Calculated properties

DFT (r2SCAN) predicts that Ni3Tl2S2 (space group R-3m) has a reflectivity (450 nm) of 43 %, a reflectivity (550 nm) of 42 %, a reflectivity (633 nm) of 46 % and a reflectivity (650 nm) of 46 %. DFT (r2SCAN) predicts that YGe2 (space group Cmcm) has a reflectivity (450 nm) of 46 %, a reflectivity (550 nm) of 47 %, a reflectivity (633 nm) of 54 % and a reflectivity (650 nm) of 55 %. DFT (r2SCAN) predicts that orthorhombic nickel monogermanide (space group Pnma) has a reflectivity (450 nm) of 48 %, a reflectivity (550 nm) of 55 %, a reflectivity (633 nm) of 57 % and a reflectivity (650 nm) of 57 %. DFT (r2SCAN) gives ZrTiCu (space group I4mm) a reflectivity (450 nm) of 64 %, a reflectivity (550 nm) of 63 %, a reflectivity (633 nm) of 59 % and a reflectivity (650 nm) of 59 %. DFT (r2SCAN) gives Nb5Ni (space group Cmmm) a reflectivity (450 nm) of 64 %, a reflectivity (550 nm) of 70 %, a reflectivity (633 nm) of 73 % and a reflectivity (650 nm) of 73 %. r²SCAN+rVV10 predicts that HgPtCl5 (space group C2/c) has a reflectivity (450 nm) of 20 %, a reflectivity (550 nm) of 16 %, a reflectivity (633 nm) of 14 % and a reflectivity (650 nm) of 14 %. DFT (r2SCAN) predicts that TmCo2B2C (space group I4/mmm) has a reflectivity (450 nm) of 53 %, a reflectivity (550 nm) of 59 %, a reflectivity (633 nm) of 57 % and a reflectivity (650 nm) of 56 %. DFT (r2SCAN) gives MoIr3 (space group P63/mmc) a reflectivity (450 nm) of 63 %, a reflectivity (550 nm) of 61 %, a reflectivity (633 nm) of 59 % and a reflectivity (650 nm) of 59 %.